{"formula": "Si", "case": "(Zn_Si + As_Si) complex, charge 0, spin 1/2, about Cs symmetry, nucleus: Zn with 3 Si at 2.34 to 2.42 Å and 1 As at 2.45 Å, part of the defect, 2.41 Å from the atom with the most spin", "xc": "DD-PBE0 on HSE06 geometries", "quadrupole coupling constant of ⁶⁷Zn [MHz]": -23.9, "net spin within the atom's Voronoi cell [electrons]": 0.106}